DFT results

PBEsol gives tetragonal Pd<sub>5</sub>Ni<sub>2</sub> [I4/mmm] an a of 2.697 Å, a c-axis lattice parameter of 25.84 Å, a ρ<sub>calc</sub> of 11.47 g/cm^3, an average nearest-neighbor distance of 2.579 Å and a min. internuclear distance of 2.398 Å.